DFT results

Mg6Ir (space group Cmcm), (111) surface by r2SCAN meta-GGA -> workfunction 3.74 eV